{"formula": "NbW2ReSe8", "sg": "Imm2", "case": "neutral W vacancy, 24-atom cell", "xc": "r2SCAN+D3(BJ)", "mean outward displacement of first-shell atoms from the defect site [Å]": 0.004, "displacement d_max of the most displaced host atom [Å]": 0.467}
{"formula": "Ni2CoTi2Si4", "sg": "P3m1, #156", "case": "neutral Ni antisite on the Co site (Ni_{Co}), 36 atoms per supercell", "xc": "r²SCAN", "mean outward displacement of first-shell atoms from the defect site [Å]": 0.027, "displacement d_max of the most displaced host atom [Å]": 0.036}
{"formula": "Ta4NbW11", "sg": "P-4m2", "case": "neutral Ta vacancy (next to 8 W), 32-atom cell", "xc": "r²SCAN", "mean outward displacement of first-shell atoms from the defect site [Å]": -0.053, "displacement d_max of the most displaced host atom [Å]": 0.061}
{"formula": "MgCrO4", "sg": "C2/m", "case": "neutral Mg vacancy (site 2 of 2), 24-atom cell", "xc": "HSE06", "mean outward displacement of first-shell atoms from the defect site [Å]": 0.067, "displacement d_max of the most displaced host atom [Å]": 0.290}